First-principles data

[r2SCAN, Reuss's bound at 300 K] spinel Mg2GeO4: r2SCAN-calculated K_Reuss at 300 K = 169.7 GPa [measured: bulk modulus 179 GPa (spinel, single crystal, 298 K, adiabatic)]